Computed values

At the HSE06+D3 level, ScOF in Pmmn shows a computed band gap of 6.53 eV.